First-principles data

adsorbed cobalt cluster of 2 atoms on single-layer MoTe₂, lowest total energy among the structures sampled, no cluster-surface reaction / HSE06+D3(BJ)//r2SCAN+rVV10 (remark: the same calculation in r2SCAN+rVV10 missed its lab check; an atom lies within the surface; a much lower form may have been missed; rests on an intact structure that is metastable against reacting with the surface; the flat form isn't level) / binding energy per atom against free atoms (positive if bound) 2.14 eV
4-atom Sb cluster on TiN(111) capped by 1 ML F occupying the N sites of the following layer, lowest total energy among the structures sampled, no cluster-surface reaction / r2SCAN+rVV10 (remark: this method missed its lab check; an idealized termination) / binding energy per atom against free atoms (positive if bound) 2.38 eV / energy to split into adsorbed clusters of 2 and 2 atoms 3.32 eV
Sn_2 supported on Si(100)(2×1)-H, two H per dimer (one on each dimer atom), lowest total energy among the structures sampled, no cluster-surface reaction / PBEsol (remark: the same calculation in r2SCAN+rVV10 missed its lab check; rests on an intact structure that is metastable against reacting with the surface; the program warned about an electronic state; the flat form isn't level) / binding energy per atom against free atoms (positive if bound) 2.20 eV
W6 cluster adsorbed on the clean (001) surface of monoclinic WO₃, lowest total energy among the structures sampled, no cluster-surface reaction / HSE06+D3(BJ)//r2SCAN+rVV10 (remark: the same calculation in r2SCAN+rVV10 missed its lab check; rests on an intact structure that is metastable against reacting with the surface) / binding energy per atom against free atoms (positive if bound) 5.73 eV
Pt_5 cluster on a 1T-PtSe₂ monolayer, lowest total energy among the structures sampled, no cluster-surface reaction / rev-vdW-DF2 (remark: the same calculation in r2SCAN+rVV10 missed its lab check; rests on an intact structure that is metastable against reacting with the surface; the program warned about an electronic state) / binding energy per atom against free atoms (positive if bound) 4.15 eV
a 5-atom Pd cluster on α-cristobalite SiO2(101) with 2.4 OSiMe3 and 2.4 OH per nm², lowest form found, unreacted with the surface / r2SCAN+rVV10 (remark: this method missed its lab check; an atom lies within the surface) / binding energy per atom against free atoms (positive if bound) 2.54 eV
6-atom Bi cluster on clean Ge(100), p(2×2) asymmetric-dimer reconstruction, lowest total energy among the structures sampled, no cluster-surface reaction / r2SCAN+rVV10 (remark: this method missed its lab check) / binding energy per atom against free atoms (positive if bound) 2.98 eV / energy to split into adsorbed clusters of 4 and 2 atoms 0.15 eV / energy to split into adsorbed clusters of 3 and 3 atoms 1.22 eV
a 4-atom Mo cluster on bare monoclinic ZrO2(-111), lowest form found, unreacted with the surface / HSE06+D3(BJ)//r2SCAN+rVV10 (remark: the same calculation in r2SCAN+rVV10 missed its lab check; the program warned about an electronic state) / binding energy per atom against free atoms (positive if bound) 3.39 eV / energy to split into adsorbed clusters of 2 and 2 atoms 2.93 eV